Calculated properties

formula & theory & remark & energy change on dissociation at 0 K [eV] \\
\hline
dissociation of Pd(PF3)2⁺ into Pd(PF3) and PF3⁺ in the gas phase & ωB97M-V//ωB97X-D3(BJ) & not checked against measurements & 4.23 \\